DFT results

With r2SCAN, we obtain for orthorhombic Ca₃Ga₂GeSi in Imm2 a bare plasma frequency ω_pl of 2.73 eV, an RMS Fermi velocity of 5.41 ×10⁵ m/s, a product of resistivity and mean free path of 36.6 ×10⁻¹⁶ Ω m², a lowest plasma frequency ω_p of 1.25 eV, a highest plasma frequency ω_p in any direction of 3.32 eV and a ρλ product along the best axis of 22.5 ×10⁻¹⁶ Ω m².

Calculations on tetragonal Fe₄Hf₅Ta in P4/mmm with r2SCAN yield a bare plasma frequency ω_pl of 3.55 eV, an RMS Fermi velocity of 3.97 ×10⁵ m/s, a product of resistivity and mean free path of 16.5 ×10⁻¹⁶ Ω m², a lowest plasma frequency ω_p of 1.51 eV, a highest plasma frequency ω_p in any direction of 4.21 eV and a ρλ product along the best axis of 11.8 ×10⁻¹⁶ Ω m².

With r2SCAN, we obtain for Y5RuAg4 in P4/mmm a bare plasma frequency ω_pl of 4.19 eV, an RMS Fermi velocity of 4.84 ×10⁵ m/s, a product of resistivity and mean free path of 14.7 ×10⁻¹⁶ Ω m², a lowest plasma frequency ω_p of 4.06 eV, a highest plasma frequency ω_p in any direction of 4.25 eV and a ρλ product along the best axis of 13.7 ×10⁻¹⁶ Ω m².

Calculations on Mg3Ru3Ge2Si in P-62m with r2SCAN yield a bare plasma frequency ω_pl of 2.91 eV, an RMS Fermi velocity of 3.47 ×10⁵ m/s, a product of resistivity and mean free path of 21.6 ×10⁻¹⁶ Ω m², a lowest plasma frequency ω_p of 2.14 eV, a highest plasma frequency ω_p in any direction of 4.03 eV and a ρλ product along the best axis of 11.2 ×10⁻¹⁶ Ω m².

With r2SCAN, we obtain for orthorhombic Ni₅RuZn₆ in Cmmm a bare plasma frequency ω_pl of 4.46 eV, an RMS Fermi velocity of 5.25 ×10⁵ m/s, a product of resistivity and mean free path of 13.8 ×10⁻¹⁶ Ω m², a lowest plasma frequency ω_p of 4.26 eV, a highest plasma frequency ω_p in any direction of 4.71 eV and a ρλ product along the best axis of 12.6 ×10⁻¹⁶ Ω m².

Calculations on cubic Au₆ClInO₈ in Fm3̄m with r2SCAN yield a bare plasma frequency ω_pl of 2.01 eV, an RMS Fermi velocity of 2.35 ×10⁵ m/s and a product of resistivity and mean free path of 29.9 ×10⁻¹⁶ Ω m².

Calculations on orthorhombic Al₄YZn in Cmcm with r2SCAN yield a bare plasma frequency ω_pl of 4.55 eV, an RMS Fermi velocity of 6.35 ×10⁵ m/s, a product of resistivity and mean free path of 16.0 ×10⁻¹⁶ Ω m², a lowest plasma frequency ω_p of 4.07 eV, a highest plasma frequency ω_p in any direction of 4.82 eV and a ρλ product along the best axis of 14.1 ×10⁻¹⁶ Ω m².

With r2SCAN, we obtain for tetragonal Au₃Ca₂SnZn₄ in P4̄m2 a bare plasma frequency ω_pl of 5.33 eV, an RMS Fermi velocity of 7.21 ×10⁵ m/s, a product of resistivity and mean free path of 13.5 ×10⁻¹⁶ Ω m², a lowest plasma frequency ω_p of 2.91 eV, a highest plasma frequency ω_p in any direction of 6.20 eV and a ρλ product along the best axis of 10.2 ×10⁻¹⁶ Ω m².

Calculations on monoclinic MnO₄Sb in Cm with r2SCAN+U yield a bare plasma frequency ω_pl of 1.57 eV, an RMS Fermi velocity of 4.88 ×10⁵ m/s, a product of resistivity and mean free path of 98.0 ×10⁻¹⁶ Ω m², a lowest plasma frequency ω_p of 0.08 eV, a highest plasma frequency ω_p in any direction of 2.71 eV and a ρλ product along the best axis of 32.8 ×10⁻¹⁶ Ω m².

With r2SCAN, we obtain for tetragonal NbRhRuSn in I4̄m2 a bare plasma frequency ω_pl of 2.64 eV, an RMS Fermi velocity of 3.44 ×10⁵ m/s, a product of resistivity and mean free path of 28.4 ×10⁻¹⁶ Ω m², a lowest plasma frequency ω_p of 1.99 eV, a highest plasma frequency ω_p in any direction of 3.61 eV and a ρλ product along the best axis of 17.0 ×10⁻¹⁶ Ω m².

Calculations on La2Ga3Al3 in Pm with r2SCAN yield a bare plasma frequency ω_pl of 3.54 eV, an RMS Fermi velocity of 5.79 ×10⁵ m/s, a product of resistivity and mean free path of 24.7 ×10⁻¹⁶ Ω m², a lowest plasma frequency ω_p of 2.72 eV, a highest plasma frequency ω_p in any direction of 4.74 eV and a ρλ product along the best axis of 14.4 ×10⁻¹⁶ Ω m².

With r2SCAN, we obtain for orthorhombic AuCa₆In₅ in Cmmm a bare plasma frequency ω_pl of 5.08 eV, an RMS Fermi velocity of 7.39 ×10⁵ m/s, a product of resistivity and mean free path of 15.3 ×10⁻¹⁶ Ω m², a lowest plasma frequency ω_p of 4.87 eV, a highest plasma frequency ω_p in any direction of 5.21 eV and a ρλ product along the best axis of 14.4 ×10⁻¹⁶ Ω m².

With r2SCAN, we obtain for tetragonal AuLa₂Sn₈ in P4/mmm a bare plasma frequency ω_pl of 4.84 eV, an RMS Fermi velocity of 7.11 ×10⁵ m/s, a product of resistivity and mean free path of 16.1 ×10⁻¹⁶ Ω m², a lowest plasma frequency ω_p of 4.43 eV, a highest plasma frequency ω_p in any direction of 5.03 eV and a ρλ product along the best axis of 15.6 ×10⁻¹⁶ Ω m².

With r2SCAN, we obtain for tetragonal AlSc₅Zn₄ in P4/mmm a bare plasma frequency ω_pl of 3.79 eV, an RMS Fermi velocity of 3.94 ×10⁵ m/s, a product of resistivity and mean free path of 14.8 ×10⁻¹⁶ Ω m², a lowest plasma frequency ω_p of 3.39 eV, a highest plasma frequency ω_p in any direction of 3.97 eV and a ρλ product along the best axis of 13.1 ×10⁻¹⁶ Ω m².

Calculations on tetragonal CuIn₄Pd₁₅ in P4/mmm with r2SCAN yield a bare plasma frequency ω_pl of 4.05 eV, an RMS Fermi velocity of 3.93 ×10⁵ m/s, a product of resistivity and mean free path of 14.7 ×10⁻¹⁶ Ω m², a lowest plasma frequency ω_p of 3.55 eV, a highest plasma frequency ω_p in any direction of 4.29 eV and a ρλ product along the best axis of 12.8 ×10⁻¹⁶ Ω m².

With r2SCAN, we obtain for tetragonal La₄MgY in P4/mmm a bare plasma frequency ω_pl of 3.19 eV, an RMS Fermi velocity of 4.01 ×10⁵ m/s, a product of resistivity and mean free path of 20.2 ×10⁻¹⁶ Ω m², a lowest plasma frequency ω_p of 2.46 eV, a highest plasma frequency ω_p in any direction of 3.50 eV and a ρλ product along the best axis of 16.9 ×10⁻¹⁶ Ω m².

With r2SCAN, we obtain for tetragonal Au₂BiTb₅ in I4/mcm a bare plasma frequency ω_pl of 2.23 eV, an RMS Fermi velocity of 2.51 ×10⁵ m/s, a product of resistivity and mean free path of 26.4 ×10⁻¹⁶ Ω m², a lowest plasma frequency ω_p of 2.10 eV, a highest plasma frequency ω_p in any direction of 2.47 eV and a ρλ product along the best axis of 23.1 ×10⁻¹⁶ Ω m².

With r2SCAN, we obtain for tetragonal Ca₂Na₂O₁₀Ta₃ in I4/mmm a bare plasma frequency ω_pl of 2.54 eV, an RMS Fermi velocity of 6.37 ×10⁵ m/s, a product of resistivity and mean free path of 50.0 ×10⁻¹⁶ Ω m², a lowest plasma frequency ω_p of 0.05 eV, a highest plasma frequency ω_p in any direction of 3.11 eV and a ρλ product along the best axis of 33.4 ×10⁻¹⁶ Ω m².

With r2SCAN, we obtain for rhombohedral Cu₆NiZn₁₂ in R3̄ a bare plasma frequency ω_pl of 5.71 eV, an RMS Fermi velocity of 7.45 ×10⁵ m/s, a product of resistivity and mean free path of 11.9 ×10⁻¹⁶ Ω m², a lowest plasma frequency ω_p of 5.65 eV, a highest plasma frequency ω_p in any direction of 5.74 eV and a ρλ product along the best axis of 11.7 ×10⁻¹⁶ Ω m².

Calculations on orthorhombic InSn₂Te₃ in Immm with r2SCAN+rVV10 yield a bare plasma frequency ω_pl of 3.59 eV, an RMS Fermi velocity of 6.33 ×10⁵ m/s, a product of resistivity and mean free path of 27.1 ×10⁻¹⁶ Ω m², a lowest plasma frequency ω_p of 3.29 eV, a highest plasma frequency ω_p in any direction of 3.73 eV and a ρλ product along the best axis of 24.6 ×10⁻¹⁶ Ω m².

Calculations on orthorhombic Al₆FeNi₅ in Cmmm with r2SCAN yield a bare plasma frequency ω_pl of 5.71 eV, an RMS Fermi velocity of 6.39 ×10⁵ m/s, a product of resistivity and mean free path of 10.0 ×10⁻¹⁶ Ω m², a lowest plasma frequency ω_p of 5.53 eV, a highest plasma frequency ω_p in any direction of 5.95 eV and a ρλ product along the best axis of 9.28 ×10⁻¹⁶ Ω m².

With r2SCAN+rVV10, we obtain for rhombohedral Ac₂Rh in R3̄m a bare plasma frequency ω_pl of 3.55 eV, an RMS Fermi velocity of 4.86 ×10⁵ m/s, a product of resistivity and mean free path of 19.7 ×10⁻¹⁶ Ω m², a lowest plasma frequency ω_p of 3.26 eV, a highest plasma frequency ω_p in any direction of 3.69 eV and a ρλ product along the best axis of 18.4 ×10⁻¹⁶ Ω m².

With r2SCAN, we obtain for MoCr2 in Cmcm a bare plasma frequency ω_pl of 4.16 eV, an RMS Fermi velocity of 5.71 ×10⁵ m/s, a product of resistivity and mean free path of 16.9 ×10⁻¹⁶ Ω m², a lowest plasma frequency ω_p of 3.24 eV, a highest plasma frequency ω_p in any direction of 4.59 eV and a ρλ product along the best axis of 13.7 ×10⁻¹⁶ Ω m².

Calculations on HfZr6Al in P4/mmm with r2SCAN yield a bare plasma frequency ω_pl of 3.17 eV, an RMS Fermi velocity of 2.69 ×10⁵ m/s, a product of resistivity and mean free path of 14.4 ×10⁻¹⁶ Ω m², a lowest plasma frequency ω_p of 2.61 eV, a highest plasma frequency ω_p in any direction of 3.41 eV and a ρλ product along the best axis of 12.7 ×10⁻¹⁶ Ω m².